DFT results

- α-cristobalite SiO2(101) surface with 4.9 single silanol groups per nm², band of the symmetric Mo-Cl stretch of Cl bonded to Mo (one mode per cell) at the reacting site before the step O-MoCl4* + NH3 → O-MoCl3(NH2)* + HCl (earlier: MoCl5 binds at O-H and loses Cl as HCl), 1.6 nm² cell: r2SCAN+rVV10 (remark: not checked against measurements) IR band intensity per simulation cell (electric field along the surface normal) 20 km/mol
- otherwise H-terminated Si(110), band of the Si-H stretch of SiH bonded to Ge and two Si (one mode per cell) at the reacting site after the step Cl* + H* → HCl(g) (at two bonded surface atoms (Si-Cl and Ge-H)), 1.3 nm² cell: DFT-PBEsol (remark: not checked against measurements; the product may have lower forms; rough, from few k-points) integrated IR absorption intensity per cell, summed over both in-plane polarisations 78 km/mol
- NH2/NH-terminated β-Si3N4(0001) (6.0 NH2 nm⁻², 6.0 NH nm⁻²), band of the rock of CH3 bonded to Si (mixed with the antisymmetric Si-C stretch of CH3 bonded to Si; the 3rd highest in wavenumber of 3 such; one mode per cell) at the reacting site after the step N-H* + SiMe2(NMe2)2 → N-SiMe2(NMe2)* + HNMe2, 1.5 nm² cell: rev-vdW-DF2 (remark: not checked against measurements; the product may have lower forms) IR band intensity per simulation cell (electric field along the surface normal) 0.0 km/mol